Compound & Case & Functional & Remark & Cu 2p3/2 core-level binding energy (CLBE, Fermi-level reference, aligned to one measured peak) [eV] & Cu 2p3/2 BE shift from the substrate signal [eV] \\
\hline
uncovered (111) face of copper & surface Cu atom (bonded to 9 Cu, and to Si of the adsorbate; level with the adsorbate-free surface's top heavy atom; Cu-Cu 2.49 to 2.58 Å, Cu-adsorbate Si 2.31 Å; one of 2 alike) beside the adsorbed product of the step SiMe3* → SiMe2* + Me* (earlier: SiMe3(NMe2) dissociates at its bond to NMe2), adsorbed at a surface density of 1.14 × 10¹⁴ per cm² & PBEsol ΔSCF on r2SCAN+rVV10 geometries & its lab check passed, but had no case like this; the product may have lower forms & 933.06 & 0.25 \\